Calculated properties

compound & case & theory & remark & lowest eigenvalue of the elastic dipole tensor in charge state +2, with the Fermi level at the VBM (positive for lattice expansion) [eV] & middle principal elastic dipole moment at charge +2, Fermi level at VBM (sign convention: positive expands the crystal) [eV] & largest elastic dipole eigenvalue at charge +2, Fermi energy at the valence-band maximum (positive if the lattice expands) [eV] \\
\hline
c-boron nitride & N monovacancy complexed with N-site O (V_{N}–O_{N}), at the energy minimum of the migration path & DFT (r2SCAN) & the pair may not be bound; a rival form or path lies close; not checked against measurements & -0.7 & -0.1 & 0.7 \\